* InGaZnO₄ in a low-density amorphous state at 5.24 g/cm³, O atom (bonded to 1 In and 2 Ga; 3.86 Å from the defect) at interstitial H (charge -1; as H on metal; nearest metals In at 1.8 Å, Zn at 2.0 Å, Zn at 2.4 Å, Zn at 2.5 Å and In at 3.2 Å): HSE06 on r²SCAN geometries (remark: such values missed their lab check; a learned potential made the glass; usually not the lowest form at this charge) ¹⁷O QCC (C_Q) 3.63 MHz